DFT results

| Crystal | Symmetry | Case | Method | Remark | E<sub>form</sub> [eV] |
|---|---|---|---|---|---|
| Zr<sub>4</sub>Ru | I4/m, no. 87 | neutral Zr-site vacancy (V<sub>Zr</sub>), 25-atom cell, Ru-rich | GGA-PBEsol | - | 2.26 |
| MgPb2S3 | Immm | neutral S-on-Pb antisite, 30-atom cell, from the pure elements | PET-OMat-S (machine-learned potential) | - | 3.15 |
| ScSnO2 | R-3m | neutral Sn vacancy, 28-atom cell, from the pure elements | HSE | doubtful: it includes the strain energy of another functional's geometry | 0.71 |
| AgSn<sub>2</sub>TeSe<sub>3</sub> | R-3m, no. 166 | neutral antisite Te on the Sn sublattice (Te<sub>Sn</sub>) (next to 6 Se), 28-atom cell, from the pure elements | r²SCAN | - | 1.51 |
| Fe2Pt2PdNi3 | P4mm | neutral Fe vacancy (next to 4 Ni, 4 Pd and 4 Pt), 32-atom cell, from the pure elements | SevenNet-0 (machine-learned potential) | - | 1.19 |
| Zr<sub>3</sub>CoPtNiAl<sub>3</sub> | P3, no. 143 | neutral Co self-interstitial (Co<sub>i</sub>), 27-atom cell, from the pure elements | PET-OMat-S (machine-learned potential) | - | 2.16 |
| Sc<sub>3</sub>AuO | I4/mcm, no. 140 | neutral O-site vacancy (V<sub>O</sub>), 30-atom cell, from the pure elements | HSE | doubtful: it includes the strain energy of another functional's geometry | 6.71 |
| TiCo2NiSi5 | P3m1 | neutral Si vacancy (site 5 of 5), 36-atom cell, from the pure elements | r²SCAN | - | 2.87 |
| HfPtGe | Pnma, no. 62 | neutral Pt self-interstitial (Pt<sub>i</sub>), 24-atom cell, from the pure elements | PET-MAD-S 1.6 (machine-learned potential) | - | 3.24 |
| La<sub>6</sub>RhZn<sub>2</sub> | P-62m, no. 189 | neutral interstitial O (O<sub>i</sub>), 27-atom cell, from the pure elements | GGA-PBEsol | - | -4.78 |
| In<sub>2</sub>GaBAs<sub>4</sub> | Pmm2, no. 25 | neutral antisite Ga on the B sublattice (Ga<sub>B</sub>), 32-atom cell, from the pure elements | HSE | doubtful: it includes the strain energy of another functional's geometry | -2.07 |
| InGa<sub>3</sub>P<sub>3</sub>As | Pm, no. 6 | neutral antisite P on the In sublattice (P<sub>In</sub>), 32-atom cell, from the pure elements | MS1 | doubtful: it includes the strain energy of another functional's geometry | 2.17 |
| BiSb<sub>5</sub>SeTe<sub>8</sub> | P1, no. 1 | neutral Te-site vacancy (V<sub>Te</sub>) (site 3 of 8), 30-atom cell, from the pure elements | PET-OMat-S+D3(BJ) (machine-learned potential) | - | 1.85 |
| InGa3S4 | R3m | neutral Ga interstitial, 32-atom cell, from the pure elements | HSE06+D3(BJ) | doubtful: it includes the strain energy of another functional's geometry | 2.14 |
| MgYPt<sub>2</sub> | Fm-3m, no. 225 | neutral antisite Y on the Pt sublattice (Y<sub>Pt</sub>), 32-atom cell, from the pure elements | r²SCAN | doubtful | 2.27 |
| Y2ScAs2 | P4/mbm | neutral Sc vacancy, 30-atom cell, from the pure elements | DFT-LDA | doubtful: it includes the strain energy of another functional's geometry | 2.22 |
| TaPtS<sub>2</sub>Se<sub>2</sub> | P3m1, no. 156 | neutral Ta-site vacancy (V<sub>Ta</sub>), 24-atom cell, from the pure elements | DFT-LDA | doubtful: it includes the strain energy of another functional's geometry | 3.60 |
| BaMgAuAg | R3m | neutral Mg-on-Au antisite, 32-atom cell, from the pure elements | HSE | doubtful: it includes the strain energy of another functional's geometry | 1.49 |
| CrGa<sub>3</sub> | P4<sub>2</sub>/mnm, no. 136 | neutral antisite Ga on the Cr sublattice (Ga<sub>Cr</sub>), 32-atom cell, Ga-rich | DFT-LDA | doubtful: it includes the strain energy of another functional's geometry | 1.26 |
| TaCuAl<sub>6</sub> | P4/mmm, no. 123 | neutral antisite Al on the Ta sublattice (Al<sub>Ta</sub>), 32-atom cell, from the pure elements | r²SCAN | - | 0.81 |
| Nb<sub>6</sub>Si<sub>5</sub> | C2/c, no. 15 | neutral Nb-site vacancy (V<sub>Nb</sub>) (5-fold site), 44-atom cell, Si-rich | r2SCAN+rVV10 | - | 1.56 |
| BiGaO<sub>3</sub> | Pnma, no. 62 | neutral Ga-site vacancy (V<sub>Ga</sub>), 40-atom cell, from the pure elements | GGA-PBEsol | - | 5.95 |
| Cd<sub>2</sub>HgSeTe<sub>2</sub> | C2, no. 5 | neutral Se-site vacancy (V<sub>Se</sub>), 24-atom cell, from the pure elements | HSE | doubtful: it includes the strain energy of another functional's geometry | 2.27 |
| Sc<sub>2</sub>Ga<sub>2</sub>GeO<sub>8</sub> | C2/m, no. 12 | neutral Sc self-interstitial (Sc<sub>i</sub>), 26-atom cell, from the pure elements | HSE | doubtful: it includes the strain energy of another functional's geometry | -0.97 |